Simulation summary

At the r2SCAN+rVV10 level, the reaction O-H* + Ru(EtCp)2 → O-Ru(EtCp)* + EtCpH (Ru(EtCp)2 = bis(ethylcyclopentadienyl)ruthenium) at a full inhibitor layer of pivalic acid (bound by tBuCOOH + OH* → C5H9O2* + H2O; 2.8 per nm²), less one molecule per cell, on amorphous SiO2 with 4.1×10¹⁴ OH/cm² (1.45 nm² of surface per supercell) (remark: an unconfirmed saddle; one patch of a glass that a learned potential made; the slab has a lower form) shows a reacting H-C distance at the transition state of 1.43 Å, a reacting Ru-O distance at the transition state of 2.17 Å, a reacting O-H distance at the transition state of 1.17 Å, a reacting Ru-C distance at the transition state (shortest of 5) of 2.17 Å and a reacting Ru-C distance at the transition state (longest of 5) of 3.00 Å.